Calculated properties

orthorhombic W₂TiZr₃Si₄ (space group Amm2)
functional: PET-OMAD-S (machine-learned potential)
transverse speed of sound in a polycrystal: 3.431 km/s
elastic Debye temperature: 449.3 K

tetragonal Zn₄P₂BrCl (space group I4̄)
functional: AM05
transverse speed of sound in a polycrystal: 2.084 km/s
elastic Debye temperature: 245.4 K

orthorhombic SnSbO₂Cl (space group Cmcm)
functional: GGA-PBEsol
transverse speed of sound in a polycrystal: 2.224 km/s
elastic Debye temperature: 284.6 K

orthorhombic Pd₃NiPt₄Mg (space group Fmm2)
functional: MACE-MPA-0 (machine-learned potential)
transverse speed of sound in a polycrystal: 2.134 km/s
elastic Debye temperature: 288.8 K

orthorhombic Sr₂Ba₂SeTe₃ (space group Cmmm)
functional: r²SCAN
transverse speed of sound in a polycrystal: 2.088 km/s
elastic Debye temperature: 203.1 K

orthorhombic BaGeAsP (space group I2₁2₁2₁)
functional: MACE-MPA-0 (machine-learned potential)
transverse speed of sound in a polycrystal: 1.687 km/s
elastic Debye temperature: 186.4 K

Sc6Ir3RhCu2 (space group Cm)
functional: SevenNet-0 (machine-learned potential)
transverse speed of sound in a polycrystal: 1.628 km/s
elastic Debye temperature: 213.2 K

monoclinic Sn₂GeC (space group C2/m)
functional: PET-OMAD-S (machine-learned potential)
transverse speed of sound in a polycrystal: 2.252 km/s
elastic Debye temperature: 269.6 K